crystal & system & method & remark & segregation energy from the same sort of site in bulk CuAl2 (negative if bound) (most stable site) [eV] \\
\hline
Ag substituting for Al at the Σ5 (310)[001] symmetric tilt grain boundary in θ-CuAl2 & 1.1 solute atoms per nm² & RPBE & not checked against measurements; may include another fault beside the boundary & -0.46 \\